DFT results

rock salt FeO
functional: DFT-PBE
remark: doubtful
bulk elastic modulus: 188 GPa
experimental value: bulk modulus = 152.3 GPa (wustite)

PtSi (Fm-3m)
functional: SevenNet-l3i5 (machine-learned potential)
bulk elastic modulus: 179 GPa

Ga9La2Sc (P-3m1)
functional: PET-OMAD-S (machine-learned potential)
bulk elastic modulus: 68 GPa

MgCdZnS3 (P3m1)
functional: PET-MAD-S 1.6 (machine-learned potential)
bulk elastic modulus: 86 GPa

HfTaC2 (P4/mmm)
functional: DFT-PBE
bulk elastic modulus: 283 GPa

body-centered cubic Mo
functional: PBEsol+SOC
bulk elastic modulus: 279 GPa
experimental value: bulk modulus = 261 GPa (bcc)

Cu2InO4Sc (C2/m)
functional: MACE-MPA-0 (machine-learned potential)
bulk elastic modulus: 118 GPa

Al2InO6Sc (R3)
functional: SevenNet-l3i5 (machine-learned potential)
bulk elastic modulus: 174 GPa

HfPbSi2O8 (I-4m2)
functional: MACE-MPA-0 (machine-learned potential)
bulk elastic modulus: 182 GPa

Al2AsB2Sb3 (R3m)
functional: PET-OMAD-S (machine-learned potential)
bulk elastic modulus: 68 GPa

GeO3Si (Pm-3m)
functional: DFT-r2SCAN
bulk elastic modulus: 246 GPa

CoNiW4 (R-3m)
functional: EAM (force field)
remark: doubtful: it relaxed to a cell whose proportions differ from the given one's by over 8%
bulk elastic modulus: 203 GPa

CaIn2Te4 (I-4)
functional: DFT-PBEsol
bulk elastic modulus: 17 GPa

BaSrPb2O6 (P4/mmm)
functional: SevenNet-l3i5 (machine-learned potential)
bulk elastic modulus: 107 GPa

ordered AgSn0.5Si0.5 (Pmn2_1)
functional: PET-MAD-S 1.6 (machine-learned potential)
bulk elastic modulus: 70 GPa

C3Hf4N5Zr4 (Cm)
functional: PET-MAD-S 1.6 (machine-learned potential)
bulk elastic modulus: 209 GPa